First-principles data

1. Hf2Ge(101) (space group I4/mcm): r2SCAN surface energy 2.12 J/m²
2. FeC3O3S(110) (space group P-1), no spin: r2SCAN surface energy 0.03 J/m²
3. Mo9Se11 (space group P63/m), (11-20) surface: r2SCAN surface energy 0.31 J/m²
4. Mn5Co (space group Cmmm), (131) surface: r2SCAN surface energy 1.78 J/m²
5. La3Sb2S(103) (space group Fddd): r²SCAN+rVV10 surface energy 0.68 J/m²
6. orthorhombic MnGdO3(301): r2SCAN surface energy 1.26 J/m²
7. Sn2Pd2Mg(01-12) (space group P-3m1): r2SCAN surface energy 0.89 J/m²
8. ZrNbSi (space group I4/mmm), (001) surface: r2SCAN surface energy 1.93 J/m²
9. InHf3O(112) (space group Cmcm): r2SCAN surface energy 1.61 J/m²
10. Sn6S5 (space group C2/m), (010) surface: r²SCAN+rVV10 surface energy 0.31 J/m²
11. Nb2SrSb2O9(310) (space group I4/mmm): r2SCAN (remark: perhaps lowered by a distortion) surface energy 0.54 J/m²
12. ZrSb (space group P213), (210) surface: r2SCAN surface energy 1.22 J/m²
13. SnSrBr4(100) (space group C2/m): r2SCAN surface energy 0.02 J/m²
14. V3Ti(110) (space group Fm-3m): r2SCAN surface energy 2.20 J/m²
15. Ir3Ru(213) (space group I4/mmm): r2SCAN surface energy 3.02 J/m²
16. Rh7Nb3(510) (space group C2/m): r2SCAN surface energy 2.33 J/m²
17. Sr2Pd5Sb3 (space group Ibam), (011) surface: r2SCAN surface energy 0.75 J/m²
18. In4Te(101) (space group I4/m): r²SCAN+rVV10 surface energy 0.41 J/m²
19. Sn2Cd2As3P(100) (space group C2): r2SCAN (remark: may be polar) surface energy 0.78 J/m²
20. Sn2CuBa(150) (space group Cmcm): LDA surface energy 0.77 J/m²
21. RbCuBr2 (space group C2/c), (010) surface: r²SCAN+rVV10 surface energy 0.16 J/m²
22. Zr3P (space group P42/n), (510) surface: r2SCAN surface energy 1.91 J/m²
23. AuPt3B(10-10) (space group P-62m): r2SCAN surface energy 1.45 J/m²
24. AgNa2P(310) (space group Cmcm): r²SCAN+rVV10 surface energy 0.71 J/m²
25. ZrIr2Si(110) (space group Pnma): r2SCAN surface energy 1.98 J/m²
26. InPd2Ca2(101) (space group C2/c): r2SCAN surface energy 0.85 J/m²
27. AlWB MAB phase(010): r2SCAN surface energy 2.13 J/m²
28. BiZr3(112) (space group I-4): r2SCAN surface energy 1.39 J/m²
29. Cd3Ti4(110) (space group I4/mmm): PBEsol surface energy 1.65 J/m²
30. Cu3GeSe4(102) (space group I-42m): r²SCAN+rVV10 surface energy 0.64 J/m²
31. chalcopyrite AlLiTe2(110): r²SCAN+rVV10 surface energy 0.49 J/m²
32. Ni4Ca3Si4(107) (space group Immm), no spin: r2SCAN surface energy 1.16 J/m²